Chevrel-phase GdMo6S8: theory against experiment

Band gap. Measurements give 0 eV (Chevrel phase, a metal, no gap). Calculations give 0.00 eV with DFT-r2SCAN.